Formula  Space group  System  Functional  Remark  Result  experiment
YTiGe  #139  (100)-oriented surface, 8.0 Å film  r2SCAN  -  electronic DOS in a window of about ±0.2 eV centered on the Fermi energy 0.551 states/eV per atom; spin polarization P close to the Fermi level 37.62 %; largest single-site spin moment (m_max) 1.548 μ_B  -
TaNbSn  #107  (100)-oriented surface, 8.8 Å film  r2SCAN  -  ⟨dNN⟩ 2.781 angstrom; height difference between the highest and lowest nuclei in the film 7.394 angstrom; shortest nearest-neighbor distance 2.675 angstrom  -
Mg3V2O8  Cmce  Ag substituting for Mg (site 2 of 2), 1 in 6  r2SCAN  -  total magnetic moment per cell 1 μ_B; largest single-site spin moment (m_max) 0.470 μ_B  -
LaRhPdGa2  #119  substitutional Au impurity at the Pd site, 1 in 5  r2SCAN+SOC  -  electronic DOS in a window of about ±0.4 eV centered on the Fermi energy 0.605 states/eV per atom  -
MgZn2P2  #164  (11-20)-oriented surface, 9.8 Å film  WC  -  calculated band gap 0.60 eV  -
RuNbO4  #109  (110)-oriented surface, 7.2 Å film  r2SCAN  -  net spin moment 0.17 μB per atom  -
Ga4Se3S  Cm  -  rev-vdW-DF2  -  average volume per atom 24.1 Å^3/atom  -
Au5Cu4Ga2  #12  -  HSE06  doubtful: it includes the strain energy of another functional's geometry  ΔEf -0.12 eV/atom  -
AlB2PAs2  Imm2  (100) surface, 7.0 Å film  SCAN  -  IP 5.66 eV  -
Sc3GaO  #221  -  LDA  -  electronic DOS in a window of about ±0.4 eV centered on the Fermi energy 0.640 states/eV per atom  -
La3B2N4  #71  (100)-oriented surface, 5.4 Å film  SevenNet-0 (machine-learned potential)  doubtful: the cells may differ in a second way, such as a distortion that only some of them made, so their differences needn't come from the stated change  surface energy σ 0.96 J/m^2  -
V3B3C  #63  -  PBEsol  -  electronic DOS in a window of about ±0.4 eV centered on the Fermi energy 0.406 states/eV per atom; shear modulus (VRH average) 228.9 GPa; aggregate Young's modulus Y (VRH) 545.8 GPa; Poisson's ratio (Voigt–Reuss–Hill average) 0.192; isotropic aggregate VP 10.36 km s⁻¹; S-wave velocity of the polycrystalline material 6.396 km s⁻¹  -
SrCu12  #12  neutral Cu vacancy (10-fold site), 26-atom cell, Cu-rich  PBEsol  -  E_f 1.22 eV  -
SrV4O10  #2  substitutional Ni impurity at the vanadium site (site 3 of 4), 1 in 8  r2SCANh  -  calculated energy separation between the highest filled and lowest empty states 1.241 eV; total magnetic moment per cell 5 μ_B; largest single-site spin moment (m_max) 1.720 μ_B  -
RhPtCu2  #160  (11-20)-oriented surface, 4.0 Å film  HSE12  -  electronic DOS in a window of about ±0.2 eV centered on the Fermi energy 0.181 states/eV per atom  -
MgTiN2  R-3m  (10-10) surface, 5.2 Å film  r2SCAN  -  surface energy σ 2.95 J/m^2  -
TaNbGe4  C2/m  (010) surface, 10.1 Å film  r2SCAN  -  electronic DOS in a window of about ±0.2 eV centered on the Fermi energy 0.461 states/eV per atom  -
Li3PrSb2  #164  (10-10)-oriented surface, 3.9 Å film  PBEsol  -  ⟨dNN⟩ 2.771 angstrom; height difference between the highest and lowest nuclei in the film 3.231 angstrom; shortest nearest-neighbor distance 2.657 angstrom  -
TaIr5  #65  (010)-oriented surface, 5.8 Å film  HSE06  -  calculated band gap 0.00 eV  -
YFeF6  #225  -  HSE06  -  calculated band gap 5.35 eV  -
BaSrCuAsO  Pm  -  SOGGA11  -  average volume per atom 24.3 Å^3/atom  -
MnN  I4/mmm  P substituting for N, 1 in 16  r2SCAN  -  energy of substitution 2.49 eV  -
Ga2AlP2Sb  #44  -  PET-MAD-S 1.6 (machine-learned potential)  without LO-TO splitting  highest Γ-point phonon frequency 423 cm-1  -
Cr2GaN  R3m  -  PET-OMat-S (machine-learned potential)  -  average volume per atom 11.2 Å^3/atom  -
Ta3WS7Se  Cm  Br substituting for S (site 2 of 7), 1 in 21  r2SCAN+D3(BJ)  -  electronic DOS in a window of about ±0.4 eV centered on the Fermi energy 0.467 states/eV per atom  -
V4Rh5  I4/mmm  (110) surface, 11.3 Å film  r2SCAN+D3(BJ)  -  electronic DOS in a window of about ±0.2 eV centered on the Fermi energy 0.924 states/eV per atom; spin polarization P close to the Fermi level 50.88 %; largest single-site spin moment (m_max) 1.827 μ_B  -
CuAl5  #47  -  r2SCAN  -  unit cell dimension a 2.750 angstrom; b lattice parameter 3.883 angstrom; c 8.497 angstrom; D_calc 3.632 g/cm3; ⟨dNN⟩ 2.710 angstrom; shortest nearest-neighbor distance 2.643 angstrom  -
TiV2N  #129  (100)-oriented surface, 6.0 Å film  r2SCAN  -  work function Φ 3.56 eV  -
Rb4KH5  R-3m  neutral Rb vacancy (site 2 of 2), 40-atom cell  r2SCAN+D4  -  total magnetic moment per cell 0.999 μ_B; largest single-site spin moment (m_max) 0.121 μ_B  -
SiO2  #72  substitutional Re impurity at the Si site (site 1 of 2), 1 in 12  HSE06  -  calculated maximum bandgap in the neighbourhood of the Fermi energy 3.041 eV; calculated energy separation between the highest filled and lowest empty states 2.714 eV; total magnetic moment per cell 1 μ_B  undoped SiO2 (amorphous, fused silica): band gap 9.0 eV (298 K)
Sc4Rh2Ga  #166  (0001)-oriented surface, 21.8 Å film  HISS  -  calculated band gap 0.00 eV  -
ThCr2Si2-type BaRu2As2  -  (101)-oriented surface, 3.9 Å film  r2SCAN+rVV10  -  calculated Eg^dir 0.224 eV  -